DFT results

ZnAl2O4 spinel (Fd-3m), -0.75% uniaxial strain along [110] by r2SCAN => energy relative to the unstrained structure 0.494 meV atom⁻¹, uniaxial stress σ (positive in tension) -2.243 GPa
trigonal MgCdZnO3 (P-3m1, No. 164), -3% uniaxial strain along [0001] by MACE-MPA-0 (machine-learned potential) => energy relative to the unstrained structure 6.443 meV atom⁻¹, uniaxial stress σ (positive in tension) -6.059 GPa